Simulation summary

free-standing (001) slab of polar orthorhombic (Pca21) ZrO₂ with 6 cation layers, polarization along c, per 27 Å² cell: 2 H₂O on each side, 1 H⁺ removed from the positive side and added to the negative side | r2SCAN+rVV10 (remark: not checked against measurements; rough, as the bare film leaves this phase) | energy change from the bare film (per cell, taking up H2O, negative if favorable) -6.940 eV